Crystal; Case; Functional; net unpaired spin inside the atomic Voronoi polyhedron [electrons]
diamond cubic Si; Zn_Si-F_i associate, charge 0, spin 1/2, about Cs symmetry, nucleus: Si with 4 Si at 2.35 to 2.36 Å, 5.77 Å from the atom with the most spin; PBEsol on HSE06 geometries; 0.013
m-ZrO2; N_O-V_O associate, charge 0, spin 1/2, on the O site with 4 Zr at a mean 2.21 Å and the O site with 3 Zr at a mean 2.09 Å, about C1 symmetry, nucleus: Zr with 6 O at 2.04 to 2.27 Å, with the most spin; DD-PBE0 on HSE06 geometries; 0.294